InAl4P4As (Imm2, No. 44) was studied in HSE06, where its calculated minimum direct band gap equals 1.946 eV.
Within HSE06, a (100) film of LuAu3 (~7 Å thick, outermost Au replaced by Ag) is found to have a mean density of states in a window of roughly ±0.2 eV centred on E_F of 0.271 states/eV per atom.
A Ca substitutional on Mg (site 2 of 2) in Mg4ScSe5 (I4/mmm, No. 139) (substituted fraction x = 1/20) was studied in r2SCAN+SOC, where its mean density of states in a window of roughly ±0.4 eV centred on E_F equals 0.216 states/eV per atom.
Within HSE06, a Pb substitutional on vanadium in Ca3VN3 (Cmcm, No. 63) (substituted fraction x = 1/4) is found to have a ΔE_sub of 5.44 eV.
The (110) surface of Sr2Nb2O7 (C2/m, No. 12) (slab thickness = 11.2 Å) was studied in r2SCAN+D3(BJ), where its valence band maximum below the vacuum level equals 6.40 eV.
Within HSE06, Be substituting for Si in B20 NiSi (P213) (1 in 16) is found to have a mean density of states in a window of roughly ±0.4 eV centred on E_F of 0.213 states/eV per atom.
A P substitutional on S in In6Se5S (P3m1, No. 156) (substituted fraction x = 1/4) was studied in vdW-DF-cx (remark: doubtful: the moment doesn't fit the electron count, so bands are partly filled on this k-mesh), where its calculated largest E_g near the Fermi energy equals 0.243 eV and its calculated HOMO-LUMO gap equals 0.000 eV.
Within r2SCAN+D3(BJ), the (11-20) surface of KInSbH (R3m) (11.3 Å film) is found to have an electron affinity (EA) of 2.54 eV.